HSE06 ΔSCF on r2SCAN geometries gives a Ga atom (with a share of the trapped electrons; neighbours O at 2.01, 2.03 and 2.05 Å; nearest metal Zn at 2.62 Å; 1.45 Å from the defect) at an O vacancy (charge 0; the missing O was bonded to 1 In, 1 Ga and 1 Zn; nearest metals Ga at 1.4 Å, Zn at 1.5 Å, In at 2.8 Å, Ga at 3.3 Å and Zn at 3.5 Å) in amorphous mixed oxide of indium, gallium and zinc in the atomic proportions 1:1:4 (remark: not checked against measurements; a learned potential made the glass) a XPS chemical shift ΔEb of the Ga 2p level relative to its mean in the defect-free film of -0.47 eV.
LAK ΔSCF on r2SCAN geometries gives a Ga atom (neighbours O at 1.85, 1.85 and 1.86 Å; H at 1.59 Å; nearest metal Ga at 3.22 Å; 1.59 Å from the defect) at an O vacancy holding one H (charge +1; as H on metal; the missing O was bonded to 2 In, 1 Ga and 1 Zn; nearest metals Ga at 1.9 Å, In at 2.4 Å, In at 2.5 Å, Zn at 2.6 Å and In at 3.4 Å) in amorphous mixed oxide of indium, gallium and zinc in the atomic proportions 3:1:1 (remark: not checked against measurements; a learned potential made the glass; without the cell's charged background, about 0.2 eV higher per unit of positive charge) a XPS chemical shift ΔEb of the Ga 2p level relative to its mean in the defect-free film of 0.02 eV.
HSE06 ΔSCF on r2SCAN geometries predicts that a Ga atom (neighbours O at 1.85, 1.87 and 1.92 Å; H at 1.57 Å; nearest metal Zn at 3.04 Å; 1.57 Å from the defect) at an O vacancy holding two H (charge +2; as one H on metal and a hydroxyl; the missing O was bonded to 2 In and 1 Ga; nearest metals Ga at 1.8 Å, In at 2.4 Å, Zn at 2.9 Å, In at 3.0 Å and In at 3.7 Å) in a-InGaZnO₄ model prepared by cooling at 270 K/ps (remark: not checked against measurements; a learned potential made the glass; without the cell's charged background, about 0.2 eV higher per unit of positive charge) has a XPS chemical shift ΔEb of the Ga 2p level relative to its mean in the defect-free film of 0.19 eV.
HSE06 ΔSCF on r2SCAN geometries predicts that sodium on the gallium site (Na_Ga) in beta-gallia (charge -2, on the Ga site with 6 O at 1.94 to 2.07 Å, atom: Ga with 6 O at 1.87 to 2.13 Å, 3.0 Å from the defect) (remark: such values missed their lab check, which had only other elements) has a gallium 2p core-electron binding energy minus its value at the same site in the defect-free lattice of -0.98 eV and a Ga 2p XPS chemical shift vs. the mean of all gallium sites in the defect-free crystal of -1.02 eV.